First-principles data

At the hybrid DFT (HSE06) level, Ba4B2ON4 (space group Cmce, No. 64) shows an optical permittivity ε_opt of 4.05, a real part of the refractive index of 2.01, a birefringence magnitude of 0.049, a normal-incidence reflectance below the band gap of 0.113 and an αe of 25.4 Å³ per formula unit.